BaSr3Mg2As2P2 in Cm, No. 8 by r²SCAN => volume 29 Å³/atom
K2ThCu2S4 in C2/m, at 4.5 GPa by HSE (remark: without LO-TO splitting) => highest zone-center phonon 330 cm-1
La2IrNi2 in Immm, No. 71 by vdW-DF3-opt1 => density of states within about 0.2 eV of the Fermi level 0.885 states/eV per atom
PtGe in P4/nmm, No. 129 by BLYP => calculated band gap 0.0 eV [experiment: PtGe (B31, Pnma): band gap 0 eV (a metal, no gap)]